Calculated properties

Calculations on the decomposition of chemisorbed or physisorbed CoCl2 to surface-bound CoCl and Cl on Al/Co-terminated CoAl(110) with r²SCAN+rVV10//rev-vdW-DF2 (remark: this method puts whole depositions too far uphill; the energy of spin polarization is rev-vdW-DF2's; the program warned about an electronic state; may be off by tenths of an eV, from the treatment of spin; the slab's lower magnetic state isn't used) yield a reaction energy with each species adsorbed separately of -0.42 eV.

With RPBE//rev-vdW-DF2, we obtain for the surface reaction Ta(NH)Br3(ads) + H(ads) → Ta(NH)Br2(ads) + HBr(ads) on N-terminated ε-TaN(10-11) (remark: this method puts whole depositions too far uphill) a reaction energy with each species adsorbed separately of 1.32 eV.

With RPBE//rev-vdW-DF2, we obtain for the adsorbed-state conversion of Ti(NH3)I3 into Ti(NH2)(HI)I2 on (100)-oriented TiN with nitrogen/titanium surface termination (remark: this method puts whole depositions too far uphill; a bond is so stretched that an adsorbate may be little more than its pieces) a reaction energy with each species adsorbed separately of 1.28 eV.

Calculations on the cleavage of adsorbed SiClF3 into adsorbed SiClF2 and one F adatom on the Si-terminated (021) face of TiSi2 in the C49 structure (lattice constants ordered a < c < b) with optB88-vdW//rev-vdW-DF2 (remark: not checked against measurements) yield a reaction energy with each species adsorbed separately of -0.46 eV.

With rev-vdW-DF2//r²SCAN+rVV10, we obtain for the reaction Si-H* + HfCp2Me2 → Si-Hf(C5H5)2Me* + CH4 (HfCp2Me2 = bis(cyclopentadienyl)dimethylhafnium) on Si(100)-(2×1), with one H on each dimer atom (1.18 nm² cell) (remark: not checked against measurements) a reaction energy with the products still adsorbed, referenced to the separated reactants of -1.21 eV, a ΔE, separated reactants → separated products of -1.02 eV and an energy of desorption of the volatile product of 0.19 eV.

With RPBE//rev-vdW-DF2, we obtain for the dissociation of adsorbed SiH2I into adsorbed SiHI and H on Ni/Si-terminated NiSi(010) (b < a < c setting) (remark: not checked against measurements) a reaction energy with each species adsorbed separately of -0.63 eV.

With optB88-vdW//rev-vdW-DF2, we obtain for SiH2OC(CH3)(CHC(CH3)(O))* → SiHOC(CH3)(CHC(CH3)(O))* + H* on the Si-terminated IrSi(011) surface (b < a < c) (remark: not checked against measurements) a reaction energy with each species adsorbed separately of -0.16 eV.

Calculations on the reaction aniline → C6H6N* + H* (by C-H scission) on Cu(100) (clean surface) (lateral cell area: 1.01 nm²) with RPBE//r²SCAN+rVV10 (remark: not checked against measurements) yield a reaction energy with the products still adsorbed, referenced to the separated reactants of 1.10 eV.

Calculations on hydrogen transfer from adsorbed PH2 to the Si-terminated (10-11) surface of hexagonal MoSi2 to form adsorbed PH with rev-vdW-DF2 (remark: not checked against measurements; the surface itself rearranges) yield a reaction energy with each species adsorbed separately of -0.02 eV.

Calculations on the reaction RuO3(OH)* → RuO4* + H* on Ru(0001) with rev-vdW-DF2 (remark: this method puts whole depositions too far uphill) yield a reaction energy with each species adsorbed separately of 0.10 eV.

Calculations on the reaction Al(acac)I2* → AlI2* + acac* on Al/Sc-terminated Al3Sc(111) (acac: acetylacetonate) with optB88-vdW//rev-vdW-DF2 (remark: this method puts whole depositions too far uphill) yield a reaction energy with each species adsorbed separately of 0.49 eV.

With r²SCAN+rVV10//rev-vdW-DF2, we obtain for the reaction Ir(hfac)* + O* → Ir(CF3C(O)CC(CF3)O)* + OH* on Ir(111) (hfac: hexafluoroacetylacetonate) (remark: this method puts whole depositions too far uphill) a reaction energy with each species adsorbed separately of -0.09 eV.

Calculations on the reaction CCC* → C2* + C* on Si-terminated TiSi(210) (axes b < c < a) with RPBE//rev-vdW-DF2 (remark: not checked against measurements; the surface itself rearranges) yield a reaction energy with each species adsorbed separately of 0.97 eV.

With PBE0-D3(BJ) on r²SCAN+rVV10 geometries, we obtain for the reaction Si-C + H2O → Si-OH + H-C of one molecule with one Si-C bond in amorphous SiBCN (hydrogen content 8 at.%, cell composition Si28B24N54C8H10) (lowest obtained in a survey of bonds of the same type) (remark: the same calculation in r2SCAN+rVV10 missed its lab check on reaction energies; the glass is a bond-switching model; this glass's gap and easiest reactions may be those of defects) a ΔE_rxn (vs. free molecule + empty glass, negative = favourable) of -1.45 eV.

Calculations on the decomposition of chemisorbed or physisorbed AlCl3F to surface-bound AlCl2F and Cl on Al/Rh-terminated RhAl(110) with rev-vdW-DF2 (remark: this method puts whole depositions too far uphill) yield a reaction energy with each species adsorbed separately of -0.30 eV.

With r²SCAN+rVV10, we obtain for the etch step *RhF + *F → RhF2(g) (the Rh is an adatom, and takes F from the terrace) on Rh(111) bearing 9.1 terrace F per nm² (lateral cell area of 0.99 nm²) (remark: not checked against measurements; another form of the site takes a further ligand with no barrier; r2SCAN+rVV10's magnetism here may be an artefact) an E_rxn to the adsorbed product state of -1.09 eV.